Computed values

α-quartz SiO2 (P3221), P on O's site, charge 0, spin 1/2, about C1 symmetry, nucleus: Si with 3 O at 1.61 to 1.62 Å and 1 P at 2.17 Å, 2.17 Å from the atom with the most spin, mean of 2 alike by HSE06 (remark: the isotropic part lacks core polarization) => ²⁹Si A-tensor principal component of least magnitude 30.0 MHz, ²⁹Si principal hyperfine coupling constant (intermediate in magnitude) 32.3 MHz, largest-magnitude principal value of the ²⁹Si hyperfine tensor 34.1 MHz
c-Si, Ge-vacancy complex, charge -1, spin 3/2, about C3v symmetry, nucleus: Si with 4 Si at 2.36 to 2.37 Å, 3.94 Å from the atom with the most spin, mean of 3 alike by HSE06 (remark: the ground state is unsure; the isotropic part lacks core polarization) => ²⁹Si A-tensor principal component of least magnitude -7.42 MHz, ²⁹Si principal hyperfine coupling constant (intermediate in magnitude) -7.67 MHz, largest-magnitude principal value of the ²⁹Si hyperfine tensor -11.9 MHz
4H-SiC, B replacing C paired with B replacing Si, 4H polytype, charge -1, spin 1/2, on the hexagonal site of Si and the quasi-cubic site of C, about Cs symmetry, nucleus: Si with 3 C at 1.89 to 1.91 Å and 1 B at 1.94 Å, 1.94 Å from the atom with the most spin by HSE06 (remark: the isotropic part lacks core polarization) => ²⁹Si A-tensor principal component of least magnitude 12.3 MHz, ²⁹Si principal hyperfine coupling constant (intermediate in magnitude) 14.4 MHz, largest-magnitude principal value of the ²⁹Si hyperfine tensor 15.9 MHz
β-Si3N4, Al replacing Si paired with a missing N atom, charge -1, spin 1/2, on the N site with 3 Si at a mean 1.73 Å, about Cs symmetry, nucleus: Si with 3 N at 1.76 to 1.78 Å, with the most spin by HSE06 (remark: the isotropic part lacks core polarization) => ²⁹Si A-tensor principal component of least magnitude -696 MHz, ²⁹Si principal hyperfine coupling constant (intermediate in magnitude) -696 MHz, largest-magnitude principal value of the ²⁹Si hyperfine tensor -799 MHz
Si2N2O (Cmc21), vacancy of N, charge +2, spin 1/2, about C1 symmetry, nucleus: Si with 1 O at 1.62 Å and 3 N at 1.71 to 1.75 Å, 2.91 Å from the atom with the most spin by HSE06 (remark: this charge is never the stable one; the isotropic part lacks core polarization) => ²⁹Si A-tensor principal component of least magnitude -11.5 MHz, ²⁹Si principal hyperfine coupling constant (intermediate in magnitude) -11.6 MHz, largest-magnitude principal value of the ²⁹Si hyperfine tensor -15.4 MHz